With r²SCAN+rVV10, we obtain for TaOI3 [P21/m] a ΔEf of -1.22 eV atom⁻¹.